Computed values

compound & symmetry & theory & GH [GPa] & VRH Young's modulus [GPa] & C11 [GPa] & C12 [GPa] & C13 [GPa] & C33 [GPa] \\
\hline
AlInPd2 & P4/mmm, #123 & MACE-MPA-0 (machine-learned potential) & 34.36 & 94.11 & 154.7 & 106.8 & 102.4 & 149.5 \\
InGa4As5 & I-4m2, #119 & PBEsol & 38.50 & 96.64 & 124.0 & 24.44 & 48.11 & 102.8 \\